Formula & Space group & System & Theory & Result & experiment \\
\hline
AgSn & Pm-3m, no. 221 & - & r2SCAN & ρ_calc 8.519 g/cm^3; average distance from each atom to its closest neighbor 3.061 Å; unit-cell parameter a 3.535 Å; shortest interatomic distance involving Sn 3.061 Å & - \\
Ba2AlTaO6 (barium aluminum tantalate) & P4/mmm, no. 123 & - & PBE & ρ_calc 7.303 g/cm^3; average distance from each atom to its closest neighbor 2.148 Å; unit-cell parameter a 4.033 Å; lattice constant c 8.090 Å; average of the 12 shortest interatomic distances from the Ba site 2.860 Å & - \\
hcp elemental ruthenium & P6_3/mmc, no. 194 & - & PBE & ρ_calc 12.20 g/cm^3; average distance from each atom to its closest neighbor 2.659 Å; unit-cell parameter a 2.722 Å; lattice constant c 4.289 Å; average of the 12 shortest interatomic distances from the Ru site 2.690 Å & density = 12.4 g/cm³ (hcp, 293 K), a = 2.7, c = 4.28 Å (hcp, 298 K) \\
CdCuB4H16 & Cmm2, no. 35 & - & PBEsol & ρ_calc 2.217 g/cm^3; average distance from each atom to its closest neighbor 1.291 Å; unit-cell parameter a 7.553 Å; cell length b 8.043 Å; lattice constant c 5.803 Å; average of the 12 shortest interatomic distances from the Cu site 2.117 Å & - \\
Li8ZrO6 & R-3, no. 148 & - & PBE & ρ_calc 2.957 g/cm^3; average distance from each atom to its closest neighbor 1.944 Å; unit-cell parameter a 5.508 Å; lattice constant c 15.57 Å; average of the 6 shortest interatomic distances from the Zr site 2.132 Å & density = 2.99 g/cm³ \\
Hg2SeTe & R3m & - & PBEsol & ρ_calc 7.942 g/cm^3; average distance from each atom to its closest neighbor 2.701 Å; unit-cell parameter a 4.480 Å; lattice constant c 21.93 Å; average of the 4 shortest interatomic distances from the Hg site 2.744 Å & - \\
LuAlO3 (lutetium orthoaluminate) & I4/mcm, no. 140 & - & PBEsol & ρ_calc 8.601 g/cm^3; average distance from each atom to its closest neighbor 1.936 Å; unit-cell parameter a 5.136 Å; lattice constant c 7.318 Å; average of the 8 shortest interatomic distances from the Lu site 2.413 Å & LuAlO3 (perovskite, Pnma): density = 8.34 g/cm³ (single crystal) \\
RhNi2 & P-3m1, no. 164 & - & PBEsol & ρ_calc 10.42 g/cm^3; average distance from each atom to its closest neighbor 2.488 Å; unit-cell parameter a 2.571 Å; lattice constant c 6.132 Å; average of the 12 shortest interatomic distances from the Ni site 2.539 Å & - \\
MgGe2SnSe5 & P3m1, no. 156 & - & rev-vdW-DF2 & ρ_calc 5.324 g/cm^3; unit-cell parameter a 3.996 Å; mean first-shell distance ⟨R⟩ for the Se site 2.829 Å & - \\
ordered Si0.5Sn0.5 & Fm-3m, no. 225 & (001) in-plane biaxial strain of +1.5% & PBE & ρ_calc 5.246 g/cm^3; average distance from each atom to its closest neighbor 2.822 Å; distance from silicon to the closest atom in its first coordination shell 2.822 Å; longest Si–neighbour distance in the first coordination sphere 2.869 Å; strain perpendicular to the (001) plane -0.151 % & - \\
Pb2BiNbO6 & P4/mmm & - & PBE & ρ_calc 8.642 g/cm^3; average distance from each atom to its closest neighbor 2.250 Å; unit-cell parameter a 4.281 Å; lattice constant c 8.516 Å; average of the 12 shortest interatomic distances from the Pb site 3.024 Å & - \\
NaHNb2O6 & R3, no. 146 & - & PBEsol & ρ_calc 4.293 g/cm^3; average distance from each atom to its closest neighbor 1.772 Å; unit-cell parameter a 5.338 Å; lattice constant c 14.38 Å; average of the 6 shortest interatomic distances from the H site 2.093 Å & - \\